[PET-MAD-S 1.6 (machine-learned potential)] AsBa2F2PRu2 [Imma]: volume = 20.1 Å³ per atom